Formula	Symmetry	Case	experiment	Functional	Theoretical band gap Eg [eV]
Ni2AuAlSb2	R3m, #160	-	-	r²SCAN+rVV10	0.00
MoTe2	-	sheet	-	HSE03	1.38
Ga3P2As	Imm2, #44	-	-	PBE+D3(BJ)	1.22
GaTe	-	sheet, on the lattice of GaSe	-	HSEsol	1.37
SnGeSi4N8	Pm, #6	uniaxially strained by +1.2% along [100]	-	GFN1-xTB (tight binding)	1.76
WZrS3Se	P3m1, #156	-2.4% equibiaxial strain in (0001)	-	r²SCAN+D3(BJ)	0.00
NaLaSbI	P4/mmm	-	-	PBE+D3	0.00
SnHgSeTe	-	sheet, +0.75% biaxial strain in its plane	-	WC	0.17
NaTlSb2Se4	C2/m, #12	-	-	PBE0@PBE	1.10
In6Se5S	-	nanosheet, in-plane strain: +2%, biaxial	-	MS2	1.54
cubic caesium antimonide	-	uniaxially strained by -1.2% along [110]	unstrained Cs3Sb (DO3, Fm-3m): band gap = 1.6 eV	HSE06@PBE	1.51
La3Si2N3O4	Immm, #71	(001)-plane biaxial strain: +2.25%, cell clamped out of plane	-	revTPSS	1.05
Al3PAs2	Imm2, #44	-	-	PBE0@PBE	2.76
Cs4BiNbBr12	R-3m, #166	cell parameters taken from Cs4BiNbI12	-	HSE06@PBE	2.05
Ge3Si3N8	Cc, #9	-	-	GLLB-SC	5.17
LT-TiPtGe	-	-	-	DFT-PBEsol	0.89